At the EAM (force field) level, MgPt5Pd2 (space group I4/mmm) shows a volume of 15.2 Å³ per atom.

According to PBEsol+D3, the point defect Au_{Mg} in tetragonal Rb3MgH5 (space group I4/mcm) (1/4 substitution) (remark: doubtful: it includes the strain energy of another functional's geometry) has a substitution energy of 1.25 eV.

At the HISS level, NaLiZnSe2 (space group C2/m) shows a calculated band gap of 3.20 eV.

According to rVV10, TiNbSe (space group P4/nmm) has a formation energy of -0.71 eV per atom.

At the AM05 level, the point defect Cd_{Zn} (site 6 of 6) in trigonal ZnO (space group P3m1) (1/18 substitution) (remark: doubtful: it includes the strain energy of another functional's geometry) shows a substitution energy of 1.12 eV.

At the rMS-RPBEl level, the point defect Fe_{Co} in tetragonal YTi2Co2 (space group I4/mmm) (1/10 substitution) (remark: doubtful: it includes the strain energy of another functional's geometry) shows a substitution energy of 0.57 eV.

According to SevenNet-l3i5 (machine-learned potential), the point defect Sn_{Ga} in rock-salt GaTe (1/27 substitution) has a substitution energy of -0.08 eV.

According to r2SCAN meta-GGA, a neutral Al vacancy in LaAlTa2O8 (space group Cm) (48-atom cell, from the pure elements) has a formation energy of 9.87 eV.